Calculated properties

Calculations on fluorine in an interstitial position in bromellite (beryllia) (1E20 defects/cc, defect charge -1, free-carrier scattering off) with r²SCAN + T-matrix and Boltzmann transport (remark: this method missed its lab check on dopants that give free carriers; the defect's scattering is probably a little low) yield a mean phonon-defect scattering rate from the force-constant change alone (3 THz) of 2.4 ns⁻¹, a mean phonon-defect scattering rate from the force-constant change alone (4 THz) of 8.7 ns⁻¹, a mean phonon-defect scattering rate from the force-constant change alone (6 THz) of 64 ns⁻¹, a mean phonon-defect scattering rate from the force-constant change alone (8 THz) of 220 ns⁻¹, a mean phonon-defect scattering rate from the force-constant change alone (12 THz) of 170 ns⁻¹ and a mean phonon-defect scattering rate from the force-constant change alone (16 THz) of 190 ns⁻¹.